Simulation summary

According to DFT (PBEsol), the (100) surface of Hf2Ge (I4/mcm) (13.1 Å film) has an electronic DOS in a window of about ±0.2 eV centered on the Fermi energy of 0.632 states/eV per atom. Measurements on AgGaS2 (I-42d) find a formation enthalpy of -302.8 kJ/mol, or -0.7846 eV/atom (298 K, EMF). At the SevenNet-l3i5+D3(BJ) (machine-learned potential) level, chalcopyrite AgGaS$_{2}$ (I$\bar{4}$2d) shows a formation energy from the elements of -0.6 eV atom⁻¹. According to DFT (PBEsol), the (100) surface of Mg3MnO4 (I4/mmm) (8.5 Å film) (remark: not the ground state) has an E$_{vac}$ − E$_{CBM}$ of 1.9 eV. At the DFT (PBEsol) level, Ca at the La position (CaLa) (next to 12 La) in La$_{7}$Zr (Fm$\bar{3}$m) (1 of 28 replaced) shows an electronic DOS in a window of about ±0.4 eV centered on the Fermi energy of 1.493 states/eV per atom. According to r2SCAN meta-GGA, neutral antisite In on the Zn sublattice (InZn) in AgZn$_{4}$In (F$\bar{4}$3m) (calculated in a cell of 24 atoms) (remark: doubtful) has an electronic DOS in a window of about ±0.4 eV centered on the Fermi energy of 0.321 states/eV per atom. At the r2SCAN meta-GGA level, Mo$_{2}$W$_{3}$Al (Cm) shows a computed band gap of 0.0 eV. According to HSE06 hybrid DFT, K2TaSnO6 (Fm-3m) has an electronic DOS in a window of about ±0.4 eV centered on the Fermi energy of 0.409 states/eV per atom. At the r2SCAN meta-GGA level, LaGaTeS (Pm) shows an average nearest-neighbor distance for sulfur atoms of 2.644 Å. According to SCAN+rVV10, MnNiSe$_{2}$O$_{8}$ (P$\bar{3}$m1) (remark: not the ground state) has a highest spin magnetic moment among all atomic sites of 4.598 μ_B. According to r2SCAN+SOC, the (100) surface of LaIrZn (Pnma) (10.6 Å slab) (remark: doubtful: it includes the strain energy of another functional's geometry) has an E$_{surf}$ of 1.5 J/m2. According to MACE-MPA-0 (machine-learned potential), P substituting for Se (site 2 of 2) in In4S3Se3 (C2) (1 in 9) has an energy of substitution of 1.4 eV. According to HSE06 hybrid DFT, Sc substituting for W in CaWO4 (I41/a) (1 in 8) has a computed widest gap in the density of states around E$_{F}$ of 3.095 eV, a computed E$_{gap}$ (HOMO-LUMO) of 1.136 eV, a total magnetization of the cell of 3 μ_B and a highest spin magnetic moment among all atomic sites of 0.653 μ_B.